Calculated properties

Task: estimate the transition-state theory on optB88-vdW//r²SCAN+rVV10 result for the reaction RuO4 → RuO3* + O* at a full inhibitor layer of diethyl sulfide (bound by Et2S → C2H5S* + C2H5*; 2.2 per nm²), less one molecule per cell, on clean (100)-oriented TiN surface (1.78 nm² periodic slab, gas held at 10 Pa) (remark: not checked against measurements; from a constrained structure, not a true saddle; no saddle was found; with estimated vibrations).
Answer: base-10 logarithm of the reactive sticking coefficient, 250 °C 0.0